{"compound": "silicon carbide", "space_group": "P6₃mc", "system": "substitutional Si on the C site at the C-core 90° Shockley partial in the basal plane, 4H polytype, Burgers vector 1/3⟨1-100⟩, line along ⟨11-20⟩, glide plane (0001), core structure: glide set, with the double-period reconstruction, one defect per 12.3 Å of line", "method": "r²SCAN", "distance from Si to its nearest atom (at the core, charge 0) [Å]": 1.86, "Löwdin charge of Si (at the core, charge 0) [e]": 0.24, "distance of its best site from the core's centre (charge 0) [Å]": 0.7, "excess Voronoi volume of its best site in the clean core (charge 0) [%]": -5.6}